Computed values

compound, space group, case, theory, remark, result, experimental value
AlEr3N, "Pm-3m, cubic", -, MS2, -, density of states within about 0.2 eV of the Fermi level 1.222 states/eV per atom; spin polarisation near the Fermi level -78.00 %; largest spin moment on one atom 2.766 μB, -
TiSSe, P3m1, -, r²SCAN, -, density of states within about 0.2 eV of the Fermi level 0.182 states/eV per atom; mean Fermi velocity 3.563 10⁵ m/s, -
zirconium dihydride, "Fm-3m, cubic", cell parameters taken from TiH2, GGA-PBEsol, -, density of states within about 0.2 eV of the Fermi level 0.370 states/eV per atom; mean Fermi velocity 3.066 10⁵ m/s, -
Ni2ScSi2, "I4/mmm, tetragonal", -, MS2, -, density of states within about 0.2 eV of the Fermi level 0.700 states/eV per atom, -
B2 AuLu, "Pm-3m, cubic", under biaxial strain of +1% in the (001) plane, GGA-PBEsol, -, "density of states within about 0.2 eV of the Fermi level 0.486 states/eV per atom; mean Fermi velocity 7.102 10⁵ m/s; mean in-plane stress, positive in tension 0.426 GPa", -
TaNb3CP3, R3m, -, LDA (VWN), -, density of states within about 0.2 eV of the Fermi level 0.553 states/eV per atom, -
TaNbCo6, P4/mmm, +1% uniaxial strain along [100], GGA-PBE, -, density of states within about 0.2 eV of the Fermi level 0.927 states/eV per atom, -
Zn2C, Pnnm, on the lattice of Cu2C, PBEsol+D3(BJ), -, density of states within about 0.2 eV of the Fermi level 0.087 states/eV per atom, -
hcp iridium, "P63/mmc, hexagonal", -, GGA-PBE, -, density of states within about 0.2 eV of the Fermi level 1.230 states/eV per atom; shear modulus (Hill average) 144.7 GPa; Young's modulus (Hill average) 381.0 GPa; energy relative to the fcc structure 78.31 meV/atom; Poisson's ratio (Hill average) 0.317; longitudinal speed of sound in a polycrystal 4.968 km/s, "Ir (Fm-3m): shear modulus 214 GPa, Young's modulus 517 GPa; Ir (fcc, Fm-3m): Poisson's ratio 0.26 (298 K, annealed), longitudinal speed of sound 5380 m/s (293 K)"
GeMoSi3V, "Amm2, orthorhombic", under an applied pressure of 4.5 GPa, optB88-vdW, -, density of states within about 0.2 eV of the Fermi level 0.361 states/eV per atom, -
rock-salt zirconium carbide, "Fm-3m, cubic", -, DFT-LDA, -, density of states within about 0.2 eV of the Fermi level 0.151 states/eV per atom; mean Fermi velocity 5.630 10⁵ m/s, -
Al2Ge2Te5, "P-3m1, trigonal", -, rev-vdW-DF2, doubtful, density of states within about 0.2 eV of the Fermi level 0.120 states/eV per atom, -